| formula | space group | case | theory | remark | result | lab value |
|---|---|---|---|---|---|---|
| SrBa | P-3m1 | - | r2SCAN+SOC | - | calculated energy gap 0.00 eV | - |
| Pd2CuIn | P4/mmm | neutral Cu-on-Pd antisite, 32-atom cell, from the pure elements | r2SCAN+SOC | - | energy of formation 0.98 eV | - |
| Mo<sub>2</sub>Se<sub>3</sub>Te | C2/m | - | rVV10 | - | compression modulus 46 GPa | - |
| (001) SnPd<sub>8</sub>Pt<sub>2</sub> surface | C2/m | 5.9 Å film | r2SCAN+rVV10 | - | work function Φ 5.03 eV | - |
| Hf<sub>4</sub>SSe<sub>6</sub>Te | P3m1 | - | rVV10 | - | DOS within ~0.4 eV of E<sub>F</sub> 0.171 states/eV per atom | - |
| (110) Mo<sub>2</sub>NbTa surface | P4/mmm | 9.0 Å film | rMS-RPBEl | - | DOS within ~0.2 eV of E<sub>F</sub> 0.897 states/eV per atom | - |
| PdCaF<sub>4</sub> | I4/mcm | Sc on the Ca site, 1 in 4 | r2SCAN+rVV10 | - | total magnetic moment per cell 1 μ_B; highest spin moment of any atom 0.247 μ_B | - |
| Ga<sub>3</sub>InP<sub>4</sub> | Pm-3m | - | optB88-vdW | doubtful: the cell and its end members may not have kept one structure | mixing enthalpy with respect to Fm-3m InP and Fm-3m GaP 35.10 meV/atom | - |
| Ga6N2P3As | P3m1 | neutral N vacancy (site 1 of 2), 36-atom cell, from the pure elements | DFT (PBEsol) | - | energy of formation 1.22 eV | - |
| Hf<sub>4</sub>SbAsP<sub>2</sub> | P-6m2 | - | r2SCAN meta-GGA | - | DOS within ~0.2 eV of E<sub>F</sub> 0.211 states/eV per atom | - |
| AuMgSb | - | film with its surfaces parallel to the (110) planes, about 11 Å thick (on the ordered crystal's own axes), with Cd for the outermost Mg | vdW-DF2 | - | DOS within ~0.2 eV of E<sub>F</sub> 0.238 states/eV per atom | - |
| IrCoNiAl3 | Amm2 | (010) surface, 4.1 Å film | HSE06 hybrid DFT | - | total magnetic moment per atom 0.26 Bohr magnetons per atom | - |
| SrCa3Zn2 | P4mm | (110) surface, 5.3 Å film | HISS | - | calculated energy gap 0.00 eV | - |
| Ga<sub>7</sub>Pt<sub>4</sub>Sr<sub>3</sub> | P-1 | neutral Pt vacancy defect (5-fold site), 28-atom cell | MS1 | - | DOS within ~0.4 eV of E<sub>F</sub> 0.426 states/eV per atom | - |
| (10-11) Mg<sub>2</sub>SrAs<sub>2</sub> surface | P-3m1 | 16.9 Å film | HISS | doubtful: it includes the strain energy of another functional's geometry | surface energy γ 0.54 J m⁻² | - |
| Sr<sub>2</sub>SbBr | R-3m | - | PET-MAD-S 1.6 (machine-learned potential) | - | E<sub>form</sub> -1.77 eV atom⁻¹ | - |
| Sc<sub>8</sub>S | P-62m | - | DFT (PBEsol) | - | average volume per atom 21.7 A^3/atom | - |
| Al<sub>2</sub>In<sub>3</sub>N<sub>4</sub>As | Cm | Pb on the Al site (next to 1 N), 1 in 6 | r2SCAN+SOC | - | DOS within ~0.4 eV of E<sub>F</sub> 0.106 states/eV per atom | - |
| TiTa2Mo6 | P-31m | - | r2SCAN+rVV10 | - | DOS within ~0.4 eV of E<sub>F</sub> 0.676 states/eV per atom | - |
| Sc8C3Se3O | R-3m | B substituting for C, 1 in 6 | PET-OMAD-S (machine-learned potential) | - | substitution energy E<sub>sub</sub> 1.13 eV | - |
| Al<sub>3</sub>Cu<sub>3</sub>Ni<sub>3</sub>NbTi<sub>2</sub> | Imm2 | - | r2SCAN+rVV10 | - | calculated energy gap 0.00 eV | - |
| Co<sub>8</sub>TaTi<sub>3</sub> | P-4m2 | Fe on the Co site (site 1 of 2), 12.5% Fe | r2SCAN meta-GGA | doubtful | DOS within ~0.4 eV of E<sub>F</sub> 1.073 states/eV per atom; spin polarisation in the vicinity of the Fermi level -29.24 %; total magnetic moment per cell 7.971 μ_B; highest spin moment of any atom 2.301 μ_B | - |
| TiNb3C2N2 | I4/mmm | neutral N interstitial, 32-atom cell, from the pure elements | DFT (PBEsol) | - | energy of formation 3.30 eV | - |
| AlGa<sub>3</sub>Au<sub>4</sub>La<sub>2</sub> | C222 | Pd on the Au site (site 2 of 3), 1 in 12 | r2SCAN meta-GGA | doubtful: it includes the strain energy of another functional's geometry | substitution energy E<sub>sub</sub> -0.28 eV | - |
| (101) AlAgSe<sub>2</sub> surface | P4<sub>2</sub>/m | 12.9 Å film | HSE06 hybrid DFT | - | calculated direct band gap 3.530 eV | bulk AlAgSe2 (chalcopyrite, I-42d): band gap 2.55 eV |
| TlFrCl<sub>3</sub> | R-3 | Cs on the Fr site, 1 in 6 | HSE06 hybrid DFT | - | calculated HOMO-LUMO energy gap ΔE<sub>HL</sub> 2.225 eV | - |
| pyrite-type SiN<sub>2</sub> | - | Cd on the Si site, 12.5% Cd | HSE06 hybrid DFT | doubtful: the cells may be in different spin or electronic states, so their differences needn't come from the stated change | calculated largest energy gap near the Fermi level 4.874 eV; calculated HOMO-LUMO energy gap ΔE<sub>HL</sub> 0.000 eV | - |
| In2Ga2PAs3 | P3m1 | neutral In vacancy (next to 4 As), 32-atom cell, from the pure elements | DFT (PBEsol) | doubtful | energy of formation 2.50 eV | - |
| In<sub>3</sub>Hf<sub>5</sub> | P6<sub>3</sub>/mcm | neutral In vacancy defect, 32-atom cell | r2SCAN meta-GGA | - | DOS within ~0.4 eV of E<sub>F</sub> 0.852 states/eV per atom | - |
| Al<sub>6</sub>CuNi<sub>3</sub>Ru<sub>2</sub> | P4mm | neutral Ni antisite on the Cu site, 48-atom cell | DFT (PBEsol) | - | DOS within ~0.4 eV of E<sub>F</sub> 0.452 states/eV per atom | - |
| PbBiO2F | P21/m | (100) surface, 12.3 Å film | r2SCAN+rVV10 | - | surface energy γ 0.45 J m⁻² | - |
| (11-20) PuSrO<sub>4</sub> surface | R-3m | 5.8 Å film | r2SCAN meta-GGA | doubtful | work function Φ 4.44 eV | - |